First-principles data

With r2SCAN+D3(BJ), we obtain for ordered Al<sub>0.5</sub>Ga<sub>0.5</sub>Te<sub>0.25</sub>Se<sub>0.25</sub>S<sub>0.5</sub> [No. 8] a ΔH<sub>f</sub> of -0.7 eV atom⁻¹. Calculations on Au2Ag8InSn [P-1] with GGA-PBEsol yield a ΔH<sub>f</sub> of -0.1 eV atom⁻¹. Calculations on Al<sub>7</sub>Cu<sub>2</sub>Ag<sub>5</sub> [No. 187] with HSE06 yield a ΔH<sub>f</sub> of -0.1 eV atom⁻¹. Calculations on Li<sub>3</sub>SbNi<sub>2</sub>O<sub>6</sub> [No. 12] with HSE06 yield a ΔH<sub>f</sub> of -1.8 eV atom⁻¹. Calculations on Bi5SbS9 [Cm] with rev-vdW-DF2 yield a ΔH<sub>f</sub> of -0.5 eV atom⁻¹. Calculations on ordered Hg<sub>0.2</sub>Zn<sub>0.7</sub>Cd<sub>0.1</sub>S<sub>0.4</sub>Se<sub>0.6</sub> [No. 8] with PET-OMAD-S (machine-learned potential) yield a ΔH<sub>f</sub> of -0.6 eV atom⁻¹. With SevenNet-0 (machine-learned potential), we obtain for Al<sub>5</sub>InN<sub>3</sub>As<sub>3</sub> [No. 8] a ΔH<sub>f</sub> of -0.5 eV atom⁻¹. With LDA, we obtain for Pb<sub>2</sub>SnO<sub>4</sub> [No. 1] a ΔH<sub>f</sub> of -1.4 eV atom⁻¹. Calculations on ordered BaInAs<sub>0.5</sub>P<sub>0.5</sub> [No. 31] with PBEsol+D3 (remark: doubtful: it includes the strain energy of another functional's geometry) yield a ΔH<sub>f</sub> of -0.8 eV atom⁻¹. Calculations on ordered Ba<sub>0.75</sub>Ca<sub>0.25</sub>Se [No. 65] with PET-MAD-S 1.6 (machine-learned potential) yield a ΔH<sub>f</sub> of -2.4 eV atom⁻¹. Calculations on Ti6Al2C [Fm-3m] with GGA-PBEsol yield a ΔH<sub>f</sub> of -0.4 eV atom⁻¹. With MACE-MPA-0 (machine-learned potential), we obtain for CoTa<sub>2</sub> [No. 140] a ΔH<sub>f</sub> of -0.3 eV atom⁻¹. Calculations on ordered Ba<sub>0.5</sub>Sr<sub>0.5</sub>Se<sub>0.25</sub>Te<sub>0.75</sub> [No. 65] with AM05 yield a ΔH<sub>f</sub> of -1.9 eV atom⁻¹. Calculations on AuRuTa [No. 107] with N12 yield a ΔH<sub>f</sub> of -0.2 eV atom⁻¹. Calculations on ordered BaMgSi<sub>0.25</sub>Ge<sub>0.75</sub> [No. 6] with r²SCAN yield a ΔH<sub>f</sub> of -0.5 eV atom⁻¹. Calculations on Al<sub>4</sub>Ni [No. 139] with SOGGA yield a ΔH<sub>f</sub> of -0.3 eV atom⁻¹. With r2SCAN+SOC, we obtain for PdSr<sub>2</sub>Ba [No. 63] a ΔH<sub>f</sub> of -0.3 eV atom⁻¹. Calculations on PtNiCo<sub>12</sub>Rh<sub>2</sub> [No. 139] with r²SCAN (remark: doubtful: it includes the strain energy of another functional's geometry) yield a ΔH<sub>f</sub> of 0.0 eV atom⁻¹. Calculations on VNbHf<sub>4</sub>Ge<sub>4</sub> [No. 83] with HSE06 yield a ΔH<sub>f</sub> of -0.7 eV atom⁻¹. Calculations on AlInS<sub>2</sub>Se [No. 36] with rev-vdW-DF2 yield a ΔH<sub>f</sub> of -0.9 eV atom⁻¹. With vdW-DF-C09, we obtain for Ag<sub>2</sub>PdSc<sub>3</sub> [No. 123] (remark: doubtful: it includes the strain energy of another functional's geometry) a ΔH<sub>f</sub> of -0.5 eV atom⁻¹. Calculations on Al<sub>3</sub>Cu<sub>3</sub>Ir<sub>2</sub>Co [No. 42] with GGA-PBEsol yield a ΔH<sub>f</sub> of -0.3 eV atom⁻¹. Calculations on AgPd<sub>6</sub>Mn<sub>2</sub> [No. 12] with GGA-PBEsol (remark: not the ground state) yield a ΔH<sub>f</sub> of -0.1 eV atom⁻¹. Calculations on Pd<sub>5</sub>Te<sub>2</sub> [No. 12] with r²SCAN yield a ΔH<sub>f</sub> of -0.3 eV atom⁻¹. With WC, we obtain for AgCsF<sub>3</sub> [No. 140] (remark: doubtful: it includes the strain energy of another functional's geometry) a ΔH<sub>f</sub> of -1.9 eV atom⁻¹. With vdW-DF-cx, we obtain for Mo<sub>2</sub>C [No. 162] (remark: doubtful: it includes the strain energy of another functional's geometry) a ΔH<sub>f</sub> of -0.2 eV atom⁻¹. Experimentally, Mo2C (phase not stated) has a formation enthalpy of -10.9 kcal/mol (298 K). Calculations on Sn<sub>4</sub>Ag<sub>3</sub> [No. 12] with GGA-PBEsol yield a ΔH<sub>f</sub> of 0.0 eV atom⁻¹. Calculations on BiAu<sub>2</sub>Y<sub>2</sub> [No. 127] with GGA-PBEsol yield a ΔH<sub>f</sub> of -0.9 eV atom⁻¹. With r²SCAN, we obtain for Ga<sub>6</sub>IrCa [No. 123] a ΔH<sub>f</sub> of -0.5 eV atom⁻¹. With GGA-PBEsol, we obtain for PtCuCaGe<sub>2</sub> [No. 119] a ΔH<sub>f</sub> of -0.6 eV atom⁻¹. With PET-OMat-S (machine-learned potential), we obtain for Mn<sub>3</sub>C<sub>2</sub> [No. 167] a ΔH<sub>f</sub> of -0.1 eV atom⁻¹. Calculations on TaWMo2 [Immm] with GGA-PBEsol yield a ΔH<sub>f</sub> of -0.1 eV atom⁻¹.